With LDA, we obtain for TiS (P63/mmc) (+1% uniaxial strain along [0001]) a density of states within about 0.2 eV of the Fermi energy of 0.544 states/eV per atom, a mean magnitude of the group velocity on the Fermi surface of 2.807 10⁵ m/s, an energy relative to the unstrained structure of 1.038 meV/atom and a uniaxial tensile stress (negative in compression) of 2.691 GPa.
With r2SCAN, we obtain for tetragonal ordered AgTa0.5Nb0.5S3 (P4/m, No. 83) (pressurized to 6 GPa) a density of states within about 0.2 eV of the Fermi energy of 0.172 states/eV per atom.
With optB88-vdW, we obtain for tetragonal SrNbO3 (P4/mbm, No. 127) (uniaxially strained by +0.8% along [001]) a density of states within about 0.2 eV of the Fermi energy of 0.252 states/eV per atom.
With revPBE, we obtain for monoclinic ordered TiVSi1.5Ge0.5 (Pm, No. 6) (uniaxially strained by +2% along [010]) a density of states within about 0.2 eV of the Fermi energy of 0.720 states/eV per atom.
With SCAN, we obtain for WN (P63mc) a density of states within about 0.2 eV of the Fermi energy of 0.671 states/eV per atom.
Calculations on tetragonal Mg4Sb2Se (P4/mmm, No. 123) (cell parameters taken from Mg4As2Se) with LDA yield a density of states within about 0.2 eV of the Fermi energy of 0.346 states/eV per atom.
Calculations on rocksalt ScN (uniaxially strained by -2.4% along [110], zero transverse strain) with WC yield a density of states within about 0.2 eV of the Fermi energy of 0.032 states/eV per atom.
With r2SCAN, we obtain for orthorhombic TiNbO4 (Cmmm, No. 65) (applied [010]–[001] shear of +1.12%) a density of states within about 0.2 eV of the Fermi energy of 0.583 states/eV per atom.
Calculations on hexagonal TiCrN2 (P-6m2, No. 187) (pressurized to 4 GPa) with LDA yield a density of states within about 0.2 eV of the Fermi energy of 0.969 states/eV per atom, a mean magnitude of the group velocity on the Fermi surface of 1.838 10⁵ m/s and a spin polarisation of the electronic states near the Fermi level of 29.72 %.
Calculations on ReSSe (R3m) with optB88-vdW yield a density of states within about 0.2 eV of the Fermi energy of 0.980 states/eV per atom and a mean magnitude of the group velocity on the Fermi surface of 2.380 10⁵ m/s.
In experiments on InP (F-43m), the shear modulus is 33 GPa and the Young's modulus is 89 GPa. With PBEsol, we obtain for rocksalt InP a density of states within about 0.2 eV of the Fermi energy of 0.520 states/eV per atom, a mean magnitude of the group velocity on the Fermi surface of 7.539 10⁵ m/s, a modulus of rigidity (Hill average) of 40.13 GPa, a polycrystalline Young's modulus (Hill) of 104.2 GPa, a C11 of 175.6 GPa and a C12 of 41.20 GPa.
Calculations on tetragonal Sr2TiNbO6 (P4/mmm, No. 123) (+2.4% biaxial (100) strain at constant perpendicular cell length) with LAK yield a density of states within about 0.2 eV of the Fermi energy of 0.243 states/eV per atom.
With LDA, we obtain for tetragonal TiNiSi2 (P4/mmm, No. 123) (+3% (001) biaxial strain) a density of states within about 0.2 eV of the Fermi energy of 0.460 states/eV per atom, an energy relative to the unstrained structure of 18.67 meV/atom and an avg. in-plane stress (+ = tension) of 7.737 GPa.
Calculations on hexagonal TaWSe4 (P-6m2, No. 187) (+1.5% (0001) biaxial strain) with r2SCAN yield a density of states within about 0.2 eV of the Fermi energy of 0.399 states/eV per atom.
With PBEsol, we obtain for monoclinic Ta3WC2N2 (Cm, No. 8) (+2.4% (100) biaxial strain) a density of states within about 0.2 eV of the Fermi energy of 0.416 states/eV per atom, an energy relative to the unstrained structure of 30.16 meV/atom and an avg. in-plane stress (+ = tension) of 17.91 GPa.
With PBE, we obtain for NaCuF2 (P4/mmm) (remark: doubtful) a density of states within about 0.2 eV of the Fermi energy of 0.226 states/eV per atom.
Calculations on orthorhombic NbWCO (Pmma, No. 51) (cell parameters taken from NbWCN) with r2SCAN yield a density of states within about 0.2 eV of the Fermi energy of 0.451 states/eV per atom.
With PBE, we obtain for tetragonal KCuMoN2 (P-4m2, No. 115) (uniaxially strained by -1% along [100]) a density of states within about 0.2 eV of the Fermi energy of 0.575 states/eV per atom, an energy relative to the unstrained structure of 0.852 meV/atom and a uniaxial tensile stress (negative in compression) of -1.377 GPa.
Calculations on hexagonal CaCuP (P6_3/mmc, No. 194) (uniaxially strained by +3% along [0001]) with LDA yield a density of states within about 0.2 eV of the Fermi energy of 0.192 states/eV per atom.
Calculations on monoclinic SnMoS4 (Cm, No. 8) (-4.5% biaxial (100) strain at constant perpendicular cell length) with revPBE yield a density of states within about 0.2 eV of the Fermi energy of 0.346 states/eV per atom.
Calculations on cubic CaAu5 (F-43m, No. 216) (-3% (111) biaxial strain) with r2SCAN yield a density of states within about 0.2 eV of the Fermi energy of 0.319 states/eV per atom.
Calculations on TaSiC2 (P3m1) with PBE yield a density of states within about 0.2 eV of the Fermi energy of 0.487 states/eV per atom and a mean magnitude of the group velocity on the Fermi surface of 3.292 10⁵ m/s.
With PBE, we obtain for Fe7W (Im-3m) a density of states within about 0.2 eV of the Fermi energy of 0.580 states/eV per atom, a spin polarisation of the electronic states near the Fermi level of 10.17 % and a maximum site-projected spin moment of 2.401 μ_B.
In experiments on CoPt (CuAuI type, P4/mmm), the ordered moment is 1.6 μB (for Co, atomically ordered). In experiments on CoPt (phase not stated), the Young's modulus is 196.13 GPa (tempered after quenching, partly ordered). With PBEsol, we obtain for orthorhombic CoPt (Pmma, No. 51) a density of states within about 0.2 eV of the Fermi energy of 1.047 states/eV per atom, a mean magnitude of the group velocity on the Fermi surface of 3.170 10⁵ m/s, a spin polarisation of the electronic states near the Fermi level of -58.29 %, a modulus of rigidity (Hill average) of 92.28 GPa, a polycrystalline Young's modulus (Hill) of 246.7 GPa and a maximum site-projected spin moment of 1.863 μ_B.